Calculated properties

NF3 adsorbed on the hydroxylated (-111) surface of monoclinic HfO2 carrying 2.3 terminal OH, 2.3 bridging OH and 2.3 H2O per nm², associative (non-dissociative) adsorption at 0.76 nm⁻² by r2SCAN+rVV10 (remark: at best metastable, as a reacted form is lower in r2SCAN+rVV10) → d_min(N_ads-Hf_surf) 2.69 Å, largest F-N bond length change upon adsorption -0.018 Å